Computed values

With DD-PBE0 on HSE06 geometries, we obtain for Os on C's site in C (space group Fd-3m) (charge -1, spin 1/2, about C3v symmetry, nucleus: C with 3 C at 1.49 to 1.52 Å and 1 Os at 1.85 Å, 1.85 Å from the atom with the most spin, mean of 3 alike) a ¹³C isotropic hyperfine parameter a_iso of -2.47 MHz, a b(¹³C) (where A∥ = a + 2b) of 2.28 MHz and a Voronoi spin population of the atom of 0.032 electrons.